Simulation summary

PET-MAD-S 1.6 (machine-learned potential) run on Si3CGe2 (100) in No. 44, 7.2 Å thick film finished: surface energy = 1.2 J/m2
Stillinger-Weber (force field) run on Hg3Zn2SeTe4 in Cm, (010) surface, 9.0 Å film finished: surface energy = 0.5 J/m2
PBE run on CaF2-type CoSi2 (110), 7.5 Å thick film (remark: doubtful: it includes the strain energy of another functional's geometry) finished: surface energy = 1.8 J/m2
PET-MAD-S 1.6 (machine-learned potential) run on NbMo5 in P2/m, (100) surface, 11.0 Å film finished: surface energy = 3.2 J/m2
SevenNet-l3i5 (machine-learned potential) run on Co3Cu2 in Immm, (001) surface, 18.2 Å film finished: surface energy = 2.9 J/m2
MS2 run on W6Mo in R-3, (11-20) surface, 11.9 Å film (remark: doubtful: it includes the strain energy of another functional's geometry) finished: surface energy = 4.0 J/m2
PBE run on CoTiSi (001) in No. 62, 10.3 Å thick film finished: surface energy = 2.7 J/m2
PBEsol run on monoclinic Ga2O3 (100), 6.0 Å thick film finished: surface energy = 0.6 J/m2